crystal & symmetry & system & theory & formation energy E$_{f}$ [eV] \\
\hline
Ca$_{3}$N & P6$_{3}$/mcm & neutral N vacancy, 24-site supercell, μ_Ca at the Ca-rich limit & DFT-r2SCAN & 0.15 \\